Simulation summary

## single In adatom on uncoated TaC(100)
RPBE results
remark: the same calculation in r2SCAN+rVV10 missed its lab check on metal adatoms
adatom adsorption energy, E_ads = E(slab+atom) − E(slab) − E(atom): -1.675 eV

## Sn adatom on Mo(100)
r2SCAN+rVV10 results
remark: this method missed its lab check on metal adatoms; the slab's magnetism may be an artefact
adatom adsorption energy, E_ads = E(slab+atom) − E(slab) − E(atom): -5.398 eV

## individual tungsten adatom on a two-monolayer pseudomorphic titanium film on Ta(110)
RPBE results
remark: the same calculation in r2SCAN+rVV10 missed its lab check on metal adatoms; the added element's arrangement is assumed
adatom adsorption energy, E_ads = E(slab+atom) − E(slab) − E(atom): -5.297 eV

## one Ga adatom on bare c-TaN(100) (distorted)
r2SCAN+rVV10 results
remark: this method missed its lab check on metal adatoms; the slab's magnetism may be an artefact; a soft, vacancy-free slab, unlike the real crystal
adatom adsorption energy, E_ads = E(slab+atom) − E(slab) − E(atom): -2.829 eV

## single Cu adatom on Al(111) with 0.25 ML Ag substituted into the top layer
r2SCAN+rVV10 results
remark: this method missed its lab check on metal adatoms; the added element's arrangement is assumed
adatom adsorption energy, E_ads = E(slab+atom) − E(slab) − E(atom): -3.008 eV

## individual cobalt adatom on a two-monolayer pseudomorphic nickel film on Ru(0001)
PBEsol results
remark: the same calculation in r2SCAN+rVV10 missed its lab check on metal adatoms; it's partly embedded in the top layer; the added element's arrangement is assumed
adatom adsorption energy, E_ads = E(slab+atom) − E(slab) − E(atom): -5.274 eV

## a single Pt adatom on two layers of pseudomorphic Ag on Pt(111)
PBEsol results
remark: the same calculation in r2SCAN+rVV10 missed its lab check on metal adatoms; the added element's arrangement is assumed
adatom adsorption energy, E_ads = E(slab+atom) − E(slab) − E(atom): -4.219 eV

## single Pb adatom on uncoated InP(110)
PBEsol results
remark: the same calculation in r2SCAN+rVV10 missed its lab check on metal adatoms
adatom adsorption energy, E_ads = E(slab+atom) − E(slab) − E(atom): -2.753 eV

## B adatom on Au(111)
RPBE results
remark: not checked against measurements
adatom adsorption energy, E_ads = E(slab+atom) − E(slab) − E(atom): -4.343 eV

## one Pt adatom on strained Cu(110) (εxx = εyy = +1.5%)
RPBE results
remark: the same calculation in r2SCAN+rVV10 missed its lab check on metal adatoms
adatom adsorption energy, E_ads = E(slab+atom) − E(slab) − E(atom): -4.736 eV